First-principles data

crystal & space group & theory & AFM–PM transition temperature T$_N$ [K] & mean-field critical temperature [K] & Curie-Weiss temperature θ$_{CW}$ [K] & width of the magnon spectrum [meV] & maximum spin wave speed c$_{max}$ [km/s] & minimum spin-wave velocity [km/s] \\
\hline
TaCrMn$_2$O$_6$ & R3 & DFT-r2SCAN & 62 & 107 & -238 & 26 & 3.1 & 2.1 \\